Computed values

trigonal ordered PbS$_{0.5}$Te$_{0.5}$ (space group P3m1), (11$\bar{2}$0) face, t$_{film}$ = 6.5 Å
functional: DFT-PBE
CBM depth below vacuum: 4.10 eV